CSi$_3$O$_8$ (Cmmm) by DFT-PBEsol => transverse sound velocity v$_t$ of the polycrystalline aggregate 5.513 km/s, Θ$_D$ (elastic) 934.6 K
BaSrTi2O6 (P4/mmm), P4/mmm order with 67% unlike pairs by HSEsol (remark: doubtful: it includes the strain energy of another functional's geometry) => ΔE relative to the P4/mmm ordered structure (33% unlike pairs) 3.982 meV per atom
TiSiO$_4$ (Cmmm) by DFT (LDA) => computed band gap 1.0 eV
ordered PtGe$_{0.5}$Si$_{0.5}$ (Pmn2$_1$) by DFT-PBE => electronic DOS in a window of about ±0.2 eV centered on the Fermi energy 0.234 states/eV per atom
ordered Cs$_{0.5}$Li$_{0.5}$PbCl$_3$ (P4/mmm), at p = 3 GPa by DFT (LDA) => volume per atom 30 A^3/atom
Hf$_2$PtNiGe$_2$ (P-4m2), biaxially strained by +2% in the (001) plane by DFT-PBEsol => volume per atom 18 A^3/atom
ordered AlP$_{0.75}$As$_{0.25}$ (P-4m2) by DFT-PBE => enthalpy of formation -0.6 eV/atom
WAs (I41md) by DFT-PBEsol => C13 171.5 GPa, C33 270.1 GPa, C44 80.48 GPa
NbWS$_4$, two-dimensional crystal, in-plane uniaxial ε = +1%, ⊥ shortest lattice translation by DFT (LDA) => electronic DOS in a window of about ±0.2 eV centered on the Fermi energy 0.458 states/eV per atom
BiSbI6, sheet by WC => ionization potential (IP) 6.1 eV
ordered In$_{0.5}$Ga$_{0.5}$S$_{0.5}$Se$_{0.5}$ (R3m) by GW (G₀W₀@PBEsol) => computed lowest direct bandgap 1.706 eV
GaBSb$_2$ (P3m1) by DFT-PBE => computed band gap 0.0 eV
ordered Zn$_{0.5}$Cd$_{0.5}$Ga$_2$O$_4$ (F-43m), at p = 2.5 GPa by DFT-PBEsol => a-axis lattice constant 8.465 angstrom, theoretical density 6.403 g/cm^3, avg. NN distance r$_{NN}$ 1.995 angstrom, shortest Zn–X distance (X in the first shell) 2.005 angstrom, largest Zn–ligand distance in the first coordination shell 2.005 angstrom, ΔV/V$_0$ -1.344 %
AgIr$_3$Ni$_2$ (P3m1), in the RuIr$_3$Ni$_2$ lattice by DFT-PBEsol => avg. NN distance r$_{NN}$ 2.503 angstrom, ⟨d$_{NN}$⟩ (Ag site, 12-fold coordination) 2.740 angstrom
NbWN2Cl2 (No. 8), +2.4% biaxial strain in the (100) plane, other dimensions held by PBE+D3(BJ) => electronic DOS in a window of about ±0.2 eV centered on the Fermi energy 0.288 states/eV per atom, E$_{strained}$ − E$_{unstrained}$ 19.07 meV per atom, average in-plane stress (tensile positive) 8.258 GPa
BiSbS$_3$, two-dimensional crystal, biaxially strained in plane by -0.8% by DFT-PBE => E$_{strained}$ − E$_{unstrained}$ 1.145 meV per atom, average in-plane stress (tensile positive) -0.790 N/m